DFT results

ordered Hf0.8Zr0.2Se2, 2D form, in-plane strain: +1.5%, biaxial / r2SCAN / ionisation energy 6.09 eV
InAlWS6 (P-31c) / LDA / N(E) within ~0.4 eV of EF 0.336 states/eV per atom
tetragonal Y2O2Te (yttrium oxytelluride) (I4/mmm), biaxially strained by -1% in the (110) plane / EV93 (remark: doubtful) / electron effective mass 1.78 m0
zincblende beryllium selenide, biaxially strained by -3% in the (111) plane / r2SCAN / electron effective mass 0.34 m0
V4SSe6Te (Cm) / rev-vdW-DF2 / N(E) within ~0.4 eV of EF 0.538 states/eV per atom / spin polarization ratio near the Fermi energy -17.36 % / largest local magnetic moment (spin contribution) 0.860 μ_B
rhombohedral Ba2CdB2O6 (R-3m) / r2SCAN / theoretical Eg^dir 3.873 eV
FeAlSn (I4mm), +0.75% biaxial strain in the (001) plane / PBEsol / theoretical band-gap energy 0.00 eV
WGa12 (Im-3) / SevenNet-l3i5 (machine-learned potential) (remark: without LO-TO splitting) / highest Γ-point phonon frequency 155 cm-1
tetragonal Mn3Co (I4/mmm) / PET-OMat-S (machine-learned potential) / lowest zone-center optical phonon frequency (negative if imaginary) 166.1 cm-1
hexagonal TiVIr6 (P-6m2) / r2SCAN / bulk elastic modulus 331 GPa
monoclinic Ir3AgCu4 (Cm), biaxially strained by +0.5% in the (001) plane / HSE06 / N(E) within ~0.2 eV of EF 0.740 states/eV per atom
β-trilithium nitride / r2SCAN / electron effective mass 0.35 m0
rhombohedral SbNiF6 (R-3) / HSE06 / largest local magnetic moment (spin contribution) 1.732 μ_B
V3Mo4 (I4/mmm) / PET-OMAD-S (machine-learned potential) / heat of formation -0.13 eV per atom
orthorhombic In6AlGaSb8 (Amm2) / B1WC / theoretical band-gap energy 0.54 eV
trigonal SrSbAsO6 (P312), +3% shear, axes [1-100] and [0001] / PBEsol / median optical excitation energy 9.427 eV / strain energy Es 1.667 meV atom⁻¹ / shear stress τ 1.309 GPa